crystal; symmetry; system; lab value; theory; remark; result
GeSb₂SeTe₃; -; 2D sheet; -; GGA-PBE; doubtful: the k-points may have missed a band edge, or a crossing of bands; ionization energy 4.94 eV
Ga₂AsBr; R3m; -1% equibiaxial strain in (0001); -; rev-vdW-DF2; -; calculated band gap 1.04 eV
PbAgPtMn; F-43m; -; -; MACE-MPA-0 (machine-learned potential); -; bulk modulus 96 GPa
SnAu₅; R32; ε_biax = +1.6% in the (10-10) plane, all other strains zero; -; r²SCAN; -; "density of states within about 0.2 eV of the Fermi level 0.270 states/eV per atom; mean in-plane stress, positive in tension 3.909 GPa"
ordered In₀.₅Ga₀.₅As; Cm; -; -; GGA-PBEsol; -; volume 25.4 Å³/atom
YCrO4; I41/a; -2% biaxial strain in the (001) plane; -; SCAN; -; net moment 0.17 μB/atom
WNiCa₂O₆; Fm-3m; -; -; GGA-PBEsol; -; lowest optical phonon at the zone centre (negative if imaginary) -220.9 cm⁻¹
chalcopyrite AlCuSe₂; -; -; density 4.7 g/cm³ (chalcopyrite), a = 5.617, c = 10.92 Å (chalcopyrite, 298 K); GGA-PBE; -; "density 4.631 g/cm³; mean distance to the nearest neighbour 2.434 Å; lattice constant a 5.652 Å; lattice constant c 11.16 Å; mean distance from the Al site to its 4 nearest neighbours 2.430 Å"
InAl₅N₆; P31m; -; -; GGA-PBE; -; lowest optical phonon at the zone centre (negative if imaginary) 168.2 cm⁻¹
Zn₂CdO₃; P3m1; ε_biax = +2% in the (0001) plane, all other strains zero; -; GGA-PBE; -; mean in-plane stress, positive in tension 4.380 GPa
AgS; C2/c; ε_biax = -2.4% in the (001) plane, all other strains zero; -; DFT-LDA; -; "density of states within about 0.2 eV of the Fermi level 0.401 states/eV per atom; mean Fermi velocity 5.828 10⁵ m/s; energy relative to the unstrained cell 10.54 meV/atom; mean in-plane stress, positive in tension -3.999 GPa"
ErCoAgB2; I-4m2; -; -; GGA-PBEsol; -; "lattice constant a 3.656 Å; lattice constant c 9.075 Å; density 9.738 g/cm³; mean distance to the nearest neighbour 2.169 Å"
PbZrSr₂O₆; P4/mmm; -; -; r²SCAN; -; mean electron mass 0.24 m_e
In₂NP; P3m1; -; -; GGA-PBE; -; volume 20.9 Å³/atom
Sc₂YLaO₆; P-3m1; -; -; DFT-LDA; -; calculated smallest direct gap 3.075 eV
VHfSi2; P21/m; -; -; GGA-PBEsol; -; energy of formation -0.61 eV/atom